{"compound": "m-HfO₂", "system": "Te_{O} defect, charge -1, spin 1/2, on the O site with 3 Hf at a mean 2.08 Å, about C1 symmetry, nucleus: Hf with 7 O at 2.04 to 2.28 Å, 3.03 Å from the atom with the most spin", "method": "hybrid DFT (HSE06)", "remark": "hardly checked against measurements for such a metal; the orbital term is left out, and may be large; the isotropic part lacks core polarization", "isotropic component of the ¹⁷⁷Hf hyperfine tensor [MHz]": -21.6, "axial part (A∥ − A_iso)/2 of the ¹⁷⁷Hf hyperfine tensor [MHz]": 5.97}